Calculated properties

* hexagonal ScHfSn (P63/mmc): r²SCAN mean imaginary relative permittivity ε″ due to interband transitions in the 800–2500 nm range 22.9, ⟨σ_abs⟩/V over the 700–1350 nm band for a small sphere in H₂O 6.2 μm² per μm³, ⟨σ_abs⟩/V over the 400–700 nm band for a small sphere in H₂O 14.6 μm² per μm³
* hexagonal CaPd2Al (P63/mmc): r²SCAN shear modulus G 33 GPa, modulus of elasticity in tension 84 GPa
* tetragonal ordered Mg0.5Hg0.5Se (I-42d): r²SCAN+rVV10 (remark: without LO-TO splitting) highest phonon wavenumber at q = 0 (without LO–TO splitting) 295 1/cm
* stannite Cu2CdSiTe4 (I-42m): Boltzmann equation in r²SCAN+rVV10 coherence fraction κC/(κP + κC) at 300 K from r2SCAN BTE calculations 2.00 %, lattice thermal conductivity anisotropy ratio κ_max/κ_min at 300 K (BTE, r2SCAN) 1.28, minimum over directions of the lattice thermal conductivity κl at 300 K from r2SCAN Boltzmann transport 4.25 W/m·K, average phonon broadening relative to mode frequency at 300 K from the BTE with the r2SCAN functional 1.60 %, isotropic average of the lattice thermal conductivity tensor at 300 K (Boltzmann transport, r2SCAN meta-GGA) 5.04 W/m·K
* beta-Sr2SiO4 (P21/c), temperature: 300: HSE06 κL,c (300 K, BTE, HSE06) 1.48 W/m·K
* monoclinic Bi2InO4F (C2/m): HSE06 calculated minimum direct band gap 3.51 eV, density 9.04 g cm⁻³, energy above the lowest-energy combination of other phases 67 meV per atom
* Tc3Al2 (P4/nmm): r²SCAN density 8.30 g cm⁻³, energy above the lowest-energy combination of other phases 22 meV per atom, cohesion energy 5.64 eV/atom, density of states at the Fermi level 0.40 per eV per atom
* rhombohedral Ba3NiO4 (R-3c): r²SCAN bulk modulus B 79 GPa
* monoclinic Ga2AlTe3 (C2/m): r²SCAN+D4 ε(0) 10
* tetragonal AgHgCdAlS4 (I-4): an optimally tuned hybrid (PBE-based, with a spin-orbit correction) calculated difference between the minimum direct gap and the fundamental gap with the optimally tuned hybrid functional 0.00 eV
* tetragonal Cd4BeS5 (I-4): HSE06 ε(0) 9
* orthorhombic MnGa2O4 (Imma): r²SCAN shear modulus G 79 GPa, modulus of elasticity in tension 209 GPa
* Cu4MnSe4 (P-43m): r²SCAN density 5.94 g cm⁻³, energy above the lowest-energy combination of other phases 23 meV per atom, cohesion energy 3.55 eV/atom, density of states at the Fermi level 0.38 per eV per atom
* orthorhombic Th3OsPt2 (Pnma): r²SCAN shear modulus G 37 GPa, modulus of elasticity in tension 100 GPa
* rhombohedral Y3AlO6 (R-3): HSE06 net spin moment 0.0 μB/atom
* Ni4Al3Ge (R-3m): r²SCAN shear modulus G 68 GPa, modulus of elasticity in tension 181 GPa